Calculated properties

1. Σ17(410) grain boundary in Cu with C in hole 1 and O in hole 3 and C for its roomy atom: DFT-r2SCAN excess volume 1.17 angstrom, specific resistance 1.002 fΩ m²
2. substitutional Sb on Si site 1 of plane 3, with 4 Si nearest neighbors, in sample 3 of an amorphous Ni0.50Si0.50 contact to Si: DFT-r2SCAN volume change on adding the dopant 8.27 Å3, energy left over after taking out the dopant atom 0.0012 eV, absolute residual volume change after dopant removal 0.23 Å3
3. oxygen on Cu_ML/Rh(111): r2SCAN (free layers: 2, k points: 12, layers: 4) oxygen adsorption energy for the coverage step from 1/2 to 1 ML 0.33 eV
4. molybdenum Σ11(113) boundary hosting carbon in interstitial void no. 2: DFT-r2SCAN mean segregation energy ΔE_seg per point defect -2.01 eV, grain boundary energy 1.06 J/m^2, excess volume 0.404 angstrom, specific resistance 1.008 fΩ m²
5. P for Ge in plane 2 (site 4, with 2 Ge and 2 Si as neighbours) at a contact of amorphous Ti0.33(Si,Ge)0.67 on Si0.5Ge0.5, sample 3: DFT-r2SCAN volume change on adding the dopant -3.10 Å3, energy left over after taking out the dopant atom 0.00062 eV, absolute residual volume change after dopant removal 0.0037 Å3
6. O on Cu/Ni/Cu(111) (ε = -2%): the mean of r2SCAN and BEEF-vdW adsorption energy of atomic oxygen at 1/4 monolayer coverage -1.55 eV, work function at 1/4 ML relative to the clean surface 1.2 eV, ΔE for exchanging the top two layers in the presence of oxygen -0.33 eV per atom
7. Se for Si in plane 3 (site 2, with 3 Ge and 1 Si as neighbours) at a contact of amorphous Ti0.50(Si,Ge)0.50 on Si0.5Ge0.5, wide sample 3: HSE06 + spin-orbit coupling energy of segregation from the bulk -1.43 eV, change in electron Schottky barrier height -0.447 eV
8. oxygen on a monolayer of Ir on Ru on Os(0001): the mean of r2SCAN and BEEF-vdW adsorption energy of atomic oxygen at 1/4 monolayer coverage -1.53 eV, differential O chemisorption energy (1/4 → 1/2 ML) -1.03 eV, oxygen adsorption energy for the coverage step from 1/2 to 1 ML -0.08 eV, ΔE for exchanging the top two layers in the presence of oxygen -0.18 eV per atom